DFT results

α-cristobalite SiO2(101) with 4.9 single silanols per nm², reaction O-H* + Si(OEt)4 + H2O → O-Si(OEt)3* + EtOH + H2O (first ligand exchange), 1.63 nm² cell
functional: r²SCAN+rVV10
remark: charges from the smooth valence density
Bader charge of the reacting Si atom at the transition state: 3.22 e

Si(100)-(2×1) with 0.5 ML NH₂ and 0.5 ML H (one of each on every dimer, NH₂ all on one side of the row), band of the bend of NH bonded to Mo and Si (the lower in wavenumber of 2 such; one mode per cell) at the reacting site after the step N-H* + MoO2Cl2 → N-MoO2Cl* + HCl, 1.2 nm² cell
functional: r²SCAN+rVV10
remark: not checked against measurements; the product may have lower forms
infrared intensity (per cell, field normal to the surface): 2.7 km/mol

the reaction SiH2I2* → SiHI2* + H* on Ni-terminated δ-Ni2Si(100) (axes b < a < c) precovered with 22.9 Ni per nm², 1.05 nm² cell
functional: optB88-vdW//rev-vdW-DF2
remark: the same calculation in rev-vdW-DF2 missed its lab check on clean surfaces' barriers; an adsorbed state may be short-lived; the saddle is mainly another motion than the bond's breaking; further bonds break past the saddle
reverse activation barrier from the separately adsorbed products: 1.70 eV

H_i in a-SnO₂, mean over samples, Fermi level at the conduction band minimum, against ½H2
functional: DFT (r2SCAN)
remark: a learned potential made the glass; not checked against measurements
formation energy at the most stable site (charge +1): -1.98 eV
formation energy at the most stable site (charge -1, counting only the hydride at -1): 0.83 eV